Rb7LiO4 (space group P-43m) by r2SCAN meta-GGA (remark: doubtful: the cell and its end members may not have kept one structure) => formation energy referenced to the Fm-3m phases of Li2O and Rb2O 159.5 meV/atom